First-principles data

| Compound | Space group | Functional | Lowest Γ-point phonon frequency excluding acoustic modes (imaginary reported as negative) [cm^-1] |
|---|---|---|---|
| AgInSe₂ (AISe) | P3m1 | GGA-PBEsol | 26.30 |
| As₂O₃ (arsenious oxide) | P31c | r2SCAN meta-GGA | 51.07 |